- Ag-Au-In compound Ag$_5$Au$_2$In in Pbam, #55: DFT (r2SCAN) principal component of the electric field gradient at the indium site -1.72 ×10²¹ V/m², η of the EFG at In 0.39, unsigned quadrupole coupling constant (QCC) of In 32.1 MHz, highest nuclear quadrupole resonance frequency of indium 5.28 MHz
- PuZn2 in Fd-3m: DFT (r2SCAN) principal component of the electric field gradient at the zinc site 2.89 ×10²¹ V/m², η of the EFG at Zn 0.23, unsigned quadrupole coupling constant (QCC) of Zn 8.53 MHz, highest nuclear quadrupole resonance frequency of zinc 2.53 MHz
- K2MgPuO6 in Fm-3m: DFT (r2SCAN) principal component of the electric field gradient at the potassium site 0.00 ×10²¹ V/m², principal component of the electric field gradient at the magnesium site 0.00 ×10²¹ V/m², principal component of the electric field gradient at the plutonium site 0.00 ×10²¹ V/m², principal component of the electric field gradient at the oxygen site 5.56 ×10²¹ V/m², η of the EFG at O 0.00, unsigned quadrupole coupling constant (QCC) of O 3.44 MHz
- La-Ga-Sn compound La$_2$Ga$_6$Sn in P-3m1, #164: DFT (r2SCAN) principal component of the electric field gradient at the lanthanum site -1.65 ×10²¹ V/m², η of the EFG at La 0.00, unsigned quadrupole coupling constant (QCC) of La 8.21 MHz, highest nuclear quadrupole resonance frequency of lanthanum 1.76 MHz, principal component of the electric field gradient at the gallium site 5.18 ×10²¹ V/m², η of the EFG at Ga 0.68
- RhGeF$_6$ in P-1, #2: DFT (r2SCAN) principal component of the electric field gradient at the rhodium site -16.7 ×10²¹ V/m², η of the EFG at Rh 0.03, principal component of the electric field gradient at the germanium site -7.61 ×10²¹ V/m², η of the EFG at Ge 0.06, unsigned quadrupole coupling constant (QCC) of Ge 36.1 MHz, highest nuclear quadrupole resonance frequency of germanium 6.01 MHz
- rubidium sodium tungsten selenide (RbNaWSe$_4$) in P2$_1$/m, #11: r²SCAN+rVV10 principal component of the electric field gradient at the rubidium site -1.74 ×10²¹ V/m², η of the EFG at Rb 0.67, unsigned quadrupole coupling constant (QCC) of Rb 5.62 MHz, highest nuclear quadrupole resonance frequency of rubidium 3.02 MHz, principal component of the electric field gradient at the sodium site 0.48 ×10²¹ V/m², η of the EFG at Na 0.71
- Ti6FePd in C2/m: DFT (r2SCAN) principal component of the electric field gradient at the iron site 0.71 ×10²¹ V/m², η of the EFG at Fe 0.82, principal component of the electric field gradient at the palladium site -2.84 ×10²¹ V/m², η of the EFG at Pd 0.77, unsigned quadrupole coupling constant (QCC) of Pd 45.3 MHz, highest nuclear quadrupole resonance frequency of palladium 12.5 MHz
- strontium yttrium tantalum oxide (Sr$_2$YTaO$_6$) in I4/m, #87: DFT (r2SCAN) principal component of the electric field gradient at the strontium site -8.21 ×10²¹ V/m², η of the EFG at Sr 0.00, unsigned quadrupole coupling constant (QCC) of Sr 60.5 MHz, highest nuclear quadrupole resonance frequency of strontium 10.1 MHz, principal component of the electric field gradient at the yttrium site -0.97 ×10²¹ V/m², η of the EFG at Y 0.00
- potassium actinium tungsten oxide (KAcW$_2$O$_8$) in C2/m, #12: DFT (r2SCAN) principal component of the electric field gradient at the potassium site -1.55 ×10²¹ V/m², η of the EFG at K 0.01, unsigned quadrupole coupling constant (QCC) of K 2.27 MHz, highest nuclear quadrupole resonance frequency of potassium 1.13 MHz, principal component of the electric field gradient at the actinium site 9.26 ×10²¹ V/m², η of the EFG at Ac 0.22
- RbCoRuCl6 in C2: r²SCAN+U+rVV10 principal component of the electric field gradient at the rubidium site -4.15 ×10²¹ V/m², η of the EFG at Rb 0.00, unsigned quadrupole coupling constant (QCC) of Rb 13.4 MHz, highest nuclear quadrupole resonance frequency of rubidium 6.69 MHz, principal component of the electric field gradient at the cobalt site 8.09 ×10²¹ V/m², η of the EFG at Co 0.26
- ScTi4Fe5 in P4/mmm: DFT (r2SCAN) principal component of the electric field gradient at the scandium site -1.64 ×10²¹ V/m², η of the EFG at Sc 0.00, unsigned quadrupole coupling constant (QCC) of Sc 8.72 MHz, highest nuclear quadrupole resonance frequency of scandium 1.87 MHz
- C$_7$H$_7$Cl$_5$Ru in P-1, #2: r²SCAN+rVV10 principal component of the electric field gradient at the ruthenium site 8.62 ×10²¹ V/m², η of the EFG at Ru 0.98, unsigned quadrupole coupling constant (QCC) of Ru 95.9 MHz, highest nuclear quadrupole resonance frequency of ruthenium 25.5 MHz
- V$_4$C$_3$As in P6$_3$/mmc, #194: DFT (r2SCAN) principal component of the electric field gradient at the arsenic site -10.7 ×10²¹ V/m², η of the EFG at As 0.00, unsigned quadrupole coupling constant (QCC) of As 80.4 MHz, highest nuclear quadrupole resonance frequency of arsenic 40.2 MHz
- strontium iron nitride (Sr$_6$FeN$_5$) in P6$_3$/mcm, #193: DFT (r2SCAN) principal component of the electric field gradient at the strontium site 9.10 ×10²¹ V/m², η of the EFG at Sr 0.24, unsigned quadrupole coupling constant (QCC) of Sr 67.1 MHz, highest nuclear quadrupole resonance frequency of strontium 11.1 MHz, principal component of the electric field gradient at the iron site -6.28 ×10²¹ V/m², η of the EFG at Fe 0.28
- Y7AgS5 in Cmcm: DFT (r2SCAN) principal component of the electric field gradient at the silver site -7.95 ×10²¹ V/m², η of the EFG at Ag 0.37
- Y-Ti-Ni compound YTiNi in P4/nmm, #129: DFT (r2SCAN) principal component of the electric field gradient at the nickel site -2.82 ×10²¹ V/m², η of the EFG at Ni 0.00, unsigned quadrupole coupling constant (QCC) of Ni 11.1 MHz, highest nuclear quadrupole resonance frequency of nickel 5.53 MHz